Computed values

compound & system & functional & result \\
\hline
Be–La pair (neutral atoms, isolated) & for the lowest-energy unrestricted determinant found & scalar-relativistic r²SCAN & expectation value of S² (1.5 Å apart) 0.78; expectation value of S² (1.6 Å apart) 0.79; expectation value of S² (1.8 Å apart) 1.09; expectation value of S² (2 Å apart) 3.99; expectation value of S² (2.2 Å apart) 3.98; expectation value of S² (2.4 Å apart) 3.91 \\
Cr–Pt pair (neutral atoms, isolated) & for the lowest-energy unrestricted determinant found & scalar-relativistic r²SCAN & expectation value of S² (1.3 Å apart) 2.00; expectation value of S² (1.4 Å apart) 2.01; expectation value of S² (1.5 Å apart) 6.03; expectation value of S² (1.6 Å apart) 6.04; expectation value of S² (1.8 Å apart) 6.07; expectation value of S² (2 Å apart) 6.16 \\
an isolated pair of neutral Sc atoms & lowest electronic state found, spin-unrestricted & scalar-relativistic r²SCAN & expectation value of S² (0.5 Å apart) 0.00; expectation value of S² (0.6 Å apart) 0.00; expectation value of S² (0.7 Å apart) 0.00; expectation value of S² (0.8 Å apart) 2.00; expectation value of S² (0.9 Å apart) 1.00; expectation value of S² (1 Å apart) 6.01 \\